Calculated properties

Ni1 S5 Ta1 [Cmcm, no. 63] / r2SCAN+rVV10 / layer exfoliation energy: 20.2 meV Å⁻² / exfoliation energy: 62 meV atom⁻¹ / density of states D(EF) of the free-standing layer: 0.16 per eV per atom / work function of the layer: 6.20 eV / single-layer thickness (outermost atoms, center to center): 3.67 Å